First-principles data

With r2SCAN+U, we obtain for Ti6VO12 [P-1] a cell volume per atom of 10.2 A^3/atom.
With r2SCAN+U, we obtain for KCeMnWO6 [R3m, no. 160] a density of states effective mass for electrons of 5.6 m₀, an effective conduction band density of states (300 K) of 3.3e+20 cm⁻³, a separation between the lowest conduction band and the next one of the same spin of 0.07 eV, a density of states effective mass of holes of 35 m₀, a valence-band effective DOS at 300 K of 5.1e+21 cm⁻³ and an energy offset ΔE to the next same-spin valence band of 0.03 eV.
Calculations on Cu6ZnIn [P-6m2, no. 187] with r²SCAN yield an interband contribution to ε2 at 0.5 eV of 32, an interband contribution to ε2 at 0.75 eV of 18, an interband contribution to ε2 at 1 eV of 31, an interband contribution to ε2 at 1.25 eV of 26, an interband contribution to ε2 at 1.5 eV of 11 and an interband contribution to ε2 at 2 eV of 4.3.
Calculations on Pd6PtAg2 [C2/m, no. 12] with r²SCAN yield a shortest Pd–Pd distance of 2.76 angstrom, a first-neighbor distance r(Pd–Pt) of 2.76 angstrom and a shortest Ag–Ag distance of 2.79 angstrom.